Simulation summary

At the LAK on r2SCAN geometries level, a Ga atom (bonded to 5 O at 1.86 to 2.14 Å) in a-InGaZnO (In:Ga:Zn = 5:1:6) (melt-quench model no. 2, without defects) (remark: such values missed their lab check; a learned potential made the glass) shows a quadrupole coupling C_Q of ⁷¹Ga of -22.8 MHz.